Simulation summary

DFT-r2SCAN gives Si at the Σ11 (332)[1-10] STGB in bcc W (replacing W at the most compressed boundary site, coverage of one solute atom per 0.94 nm²) (remark: this method missed its lab check) a segregation energy relative to a substitutional site in bulk W (negative = favorable segregation) of -0.61 eV.